{"formula": "CaFe₂C₂", "sg": "I4/mmm, #139", "case": "at 6 GPa", "xc": "HSE06", "density of states within about 0.2 eV of the Fermi level [states/eV per atom]": 0.254}
{"formula": "Br", "sg": "Cmce, #64", "xc": "G0W0+BSE", "binding energy of the lowest direct exciton [eV]": 0.722, "refractive index at 589 nm with excitons": 2.648}
{"formula": "Mo5Ru3Ni2", "sg": "Cm", "case": "at 2.5 GPa", "xc": "BEEF-vdW", "density of states within about 0.2 eV of the Fermi level [states/eV per atom]": 0.955}
{"formula": "stannite Cu2ZnGeSe4", "sg": "I-42m", "case": "+1.5% biaxial strain in the (110) plane", "xc": "r2SCAN", "strain normal to the (110) plane [%]": -1.090}
{"formula": "VIrCoSn", "sg": "F4̄3m, #216", "case": "on the lattice of MnIrCoSn", "xc": "r2SCAN", "net moment [μB/atom]": 0.8}
{"formula": "B2 PdAl", "sg": "Pm-3m", "case": "-1% uniaxial strain along [111]", "xc": "rev-vdW-DF2", "density of states within about 0.2 eV of the Fermi level [states/eV per atom]": 0.316, "mean Fermi velocity [10⁵ m/s]": 10.51, "energy relative to the unstrained cell [meV/atom]": 1.049, "uniaxial stress, positive in tension [GPa]": -2.380}
{"formula": "NiAg₂Al₃", "sg": "P3m1, #156", "xc": "SCAN", "density of states within about 0.2 eV of the Fermi level [states/eV per atom]": 0.375}
{"formula": "ordered ScGa₂Al₀.₅In₀.₅O₆", "sg": "C2, #5", "case": "+1% uniaxial strain along [100]", "xc": "GLLB-SC", "remark": "doubtful: the differences between the cells may be largely numerical noise or rounding", "hole mass (harmonic mean over directions) [m_e]": 2.638}
{"formula": "ordered Ga₀.₅Al₀.₅P₀.₅As₀.₅", "sg": "Pmm2, #25", "xc": "HSE06", "lattice constant a [Å]": 3.940, "lattice constant b [Å]": 3.940, "lattice constant c [Å]": 5.569, "density [g/cm³]": 3.891, "mean distance to the nearest neighbour [Å]": 2.398}
{"formula": "CoAg5", "sg": "P4/mmm", "xc": "MACE-MPA-0 (machine-learned potential)", "elastic constant C44 [GPa]": 44.23, "Poisson's ratio (Hill average)": 0.348, "longitudinal speed of sound in a polycrystal [km/s]": 3.700, "transverse speed of sound in a polycrystal [km/s]": 1.787, "elastic Debye temperature [K]": 233.0}
{"formula": "LaMnPtGe2", "sg": "I-4m2", "case": "-3% biaxial strain in the (001) plane, other dimensions held", "xc": "HSE06", "net moment [μB/atom]": 0.0}
{"formula": "Ag₃Mn₃VSe₈", "sg": "R3̄m, #166", "xc": "HSE06", "net moment [μB/atom]": 0.9}
{"formula": "CO₂", "sg": "P4₂/mnm, #136", "case": "at 1 GPa", "xc": "LDA", "lowest optical phonon at the zone centre (negative if imaginary) [cm⁻¹]": 132.9}
{"formula": "SnV₄CGe₄", "sg": "I4̄m2, #119", "xc": "r2SCAN", "net moment [μB/atom]": 0.6}
{"formula": "Ga2Al4P3Sb3", "sg": "P-4m2", "case": "-1.2% biaxial strain in the (001) plane", "xc": "HSE06", "lattice constant a [Å]": 4.052, "lattice constant c [Å]": 17.67, "density [g/cm³]": 4.038, "mean distance to the nearest neighbour [Å]": 2.459, "shortest distance from Ga to its first shell of neighbours [Å]": 2.419, "longest distance from Ga to its first shell of neighbours [Å]": 2.594}
{"formula": "ordered Cu₂CdSn₀.₅Si₀.₅SSe₃", "sg": "Cm, #8", "case": "+3% uniaxial strain along [001]", "xc": "MS2", "calculated band gap [eV]": 0.3}
{"formula": "Rb2MoOCl5", "sg": "I4mm", "case": "+2% biaxial strain in the (110) plane", "xc": "LDA", "net moment [μB/atom]": 0.1}
{"formula": "CdMg4O5", "sg": "I4/mmm", "xc": "LAK", "calculated band gap [eV]": 2.4}
{"formula": "Fe₅SbAs₃", "sg": "Imm2, #44", "case": "+2.25% shear strain between [001] and [100]", "xc": "HSE06", "calculated band gap [eV]": 0.0}
{"formula": "V2PdAg", "sg": "P4/mmm", "xc": "PBEsol", "energy of formation [eV/atom]": 0.1}
{"formula": "InCrBF6", "sg": "P1", "case": "spins up-up-down", "xc": "LDA+U", "net moment [μB/atom]": 0.1}
{"formula": "Ag₅Li₄", "sg": "I4/mmm, #139", "xc": "PET-OMat-S (machine-learned potential)", "elastic constant C11 [GPa]": 29.92, "elastic constant C12 [GPa]": 40.47, "elastic constant C13 [GPa]": 26.18, "elastic constant C33 [GPa]": 37.93, "elastic constant C44 [GPa]": 18.58}
{"formula": "KBaTeF", "sg": "P4/nmm, #129", "xc": "PBEsol", "energy of formation [eV/atom]": -2.2}
{"formula": "NbMo₅N₃", "sg": "P3m1, #156", "xc": "r2SCAN+SOC", "density of states within about 0.2 eV of the Fermi level [states/eV per atom]": 0.519}
{"formula": "Li6PO5Br", "sg": "F-43m", "case": "+1.5% biaxial strain in the (001) plane", "xc": "LDA", "remark": "doubtful", "hole mass (harmonic mean over directions) [m_e]": 2.492}
{"formula": "Pb₄H₆Cl₁₀Si₄", "sg": "P1̄, #2", "xc": "rVV10", "bulk modulus [GPa]": 9}
{"formula": "MgAg₂SiTe₄", "sg": "I4̄2m, #121", "case": "-0.5% uniaxial strain along [110]", "xc": "M08-SO", "calculated band gap [eV]": 3.0}
{"formula": "CaMgO₄", "sg": "P1̄, #2", "case": "P-1 order with 58% unlike pairs", "xc": "MACE-MPA-0 (machine-learned potential)", "transverse speed of sound in a polycrystal [km/s]": 3.773, "elastic Debye temperature [K]": 556.1}
{"formula": "Hg₃Zn₃S₂Se₄", "sg": "P3m1, #156", "xc": "PBEsol", "volume [Å³/atom]": 24}
{"formula": "UAuCu₄", "sg": "F4̄3m, #216", "case": "+1.6% uniaxial strain along [001]", "xc": "PBEsol", "remark": "not the ground state", "density [g/cm³]": 13.18, "mean distance to the nearest neighbour [Å]": 2.596, "shortest distance from U to its first shell of neighbours [Å]": 2.905, "longest distance from U to its first shell of neighbours [Å]": 3.044, "mean transverse strain [%]": -0.510}
{"formula": "Ag₈Ge", "sg": "I4/mmm, #139", "xc": "PBEsol", "remark": "without LO-TO splitting", "top optical phonon [cm-1]": 152}
{"formula": "Hf5Bi4", "sg": "I4/m", "case": "+0.8% biaxial strain in the (001) plane", "xc": "r2SCAN", "lattice constant a [Å]": 11.15, "lattice constant c [Å]": 3.826, "density [g/cm³]": 12.06, "mean distance to the nearest neighbour [Å]": 3.005, "shortest distance from Hf to its first shell of neighbours [Å]": 2.988, "longest distance from Hf to its first shell of neighbours [Å]": 3.826}